Formula	Space group	Method	Shear modulus of elasticity [GPa]	Young modulus [GPa]
MoV3Zn4Mg24O32	No. 123	r2SCAN+U	117	287
Ni25ZrY4	No. 65	DFT (r2SCAN)	81	210
Tc3Mo3Rb2Sb3Se3	No. 174	r2SCAN+rVV10	18	45
TcW3As8	No. 12	DFT (r2SCAN)	88	222
La3In2Ga3O12	Ia-3d	DFT (r2SCAN)	65	171
ThCr2Si2-type Ir2NdSi2	-	DFT (r2SCAN)	113	278
Zn2Ni3Tm6	No. 139	DFT (r2SCAN)	39	99
Nd2Li2Si3	No. 63	DFT (r2SCAN)	55	130
1T-zirconium ditelluride	No. 164	r2SCAN+rVV10	20	49
Pd8GeTe	P-4	r2SCAN+rVV10	28	79
ordered Hf0.25Ti0.75N	No. 65	DFT (r2SCAN)	189	464
Ni5OF8	No. 71	r2SCAN+U	22	61